Simulation summary

gaseous BOF, name: fluorooxoboron
functional: CCSD(T)//ωB97X-D3(BJ)
remark: not checked against measurements; the ion is at best metastable
EA_ad: -0.12 eV
anion vertical detachment energy: 1.07 eV

substitutional antimony impurity on a host site 0.7 Å below the stepped (321) face of molybdenum
functional: RPBE on rescaled rev-vdW-DF2 geometries
remark: the same calculation in rev-vdW-DF2 missed its lab check on pure metals
substitutional impurity formation energy (μ_Sb set by gaseous SbH<sub>3</sub> minus 3/2 H<sub>2</sub>, μ_Mo by bulk solid Mo): -2.50 eV
segregation energy ΔE<sub>seg</sub> referenced to a like site 4.0 Å beneath the surface (negative values favour this site): -2.42 eV

thermal ALD of Ru on Ru(0001) from Ru(acac)3, then AlH3(N(CH3)3), doses: 10 Pa for 2 s then 100 Pa for 10 s, with 5 s purges, acac: acetylacetonate
functional: a mean-field microkinetic model on optB88-vdW//rev-vdW-DF2 (worse than guessing on published processes)
remark: this model missed its lab check; the model has no sink for the precursor's carbon, so any that stays limits growth; the cycles deposit an excess of the co-reactant's metal, with solid AlN favoured; the co-reactant alone keeps depositing its own metal
net GPC (Ru, 200 °C): 0.00 atoms/nm²
net GPC (Ru, 300 °C): 0.10 atoms/nm²
net GPC (Ru, 400 °C): 0.016 atoms/nm²

amorphous In-Zn oxide (In:Zn = 2:1), In atom (neighbours O at 2.01, 2.11, 2.13 and 2.22 Å; nearest metal In at 3.15 Å; 2.02 Å from the defect) at an O vacancy (charge +1; the missing O was bonded to 2 In and 1 Zn; nearest metals Zn at 2.0 Å, In at 2.0 Å, In at 2.0 Å, In at 3.6 Å and Zn at 3.6 Å)
functional: LAK on r2SCAN geometries
remark: a learned potential made the glass; the structure isn't a minimum in HSE06; it may ionize in a larger cell; this form is never the stable one in HSE06
s-orbital spin population in the atom's PAW sphere: 0.003 electrons
p component of the local spin magnetization in the PAW sphere: 0.007 electrons
d contribution to the atomic spin moment inside the PAW sphere: 0.007 electrons